Q: What does r²SCAN+U give for CoF3 (space group P4/mbm)?
A: The cobalt 3d occupation number per atom is 6.6, the VBM-referenced center of mass of the occupied Co 3d partial DOS is -4.29 eV, the fluorine 2p occupation number per atom is 5.7 and the VBM-referenced center of mass of the occupied F 2p partial DOS is -2.16 eV.

Task: estimate the r²SCAN+rVV10 result for LiUSb2S6 (space group P21/c).
Answer: sulfur 3p occupation number per atom 4.5 and VBM-referenced center of mass of the occupied S 3p partial DOS -2.21 eV

Q: What does r2SCAN give for rocksalt tin monophosphide (space group Fm-3m)?
A: The tin 5s occupation number per atom is 1.5, the occupied Sn 5s band centre relative to EF is -7.00 eV, the tin 5p occupation number per atom is 2.1, the phosphorus 3p occupation number per atom is 3.7 and the occupied P 3p band centre relative to EF is -3.57 eV.

Q: What does r2SCAN give for CaNiSi2 (space group R-3m)?
A: The nickel 3d occupation number per atom is 8.9, the occupied Ni 3d band centre relative to EF is -2.59 eV, the silicon 3p occupation number per atom is 3.2 and the occupied Si 3p band centre relative to EF is -3.59 eV.